Calculated properties

## amorphous HfO2 with a surface OH density of 6.7 nm⁻², surface O atom (bonded to Hf, and to Hf of the adsorbate; 0.1 Å below the adsorbate-free surface's top heavy atom) beside the adsorbed product of the step O-H* + O-Hf(C5H5)(NMe2)2* → (O)2Hf(C5H5)(NMe2)* + HNMe2 (earlier: HfCp(NMe2)3 binds at O-H and loses NMe2 as HNMe2), coverage 0.84 per nm²
r2SCAN ΔSCF on r2SCAN+rVV10 geometries results
remark: its lab check passed, but had no case like this; one small patch, and a learned potential made the glass; the product may have lower forms
core-level O 1s binding energy (from the vacuum level of the adsorbate-free surface, calibrated to one measured line): 533.97 eV
core-level O 1s binding-energy shift (relative to the substrate's own line): -0.38 eV
initial-state part of the O 1s shift (relative to the substrate's own line): -0.47 eV
final-state (screening) part of the O 1s shift (relative to the substrate's own line): 0.09 eV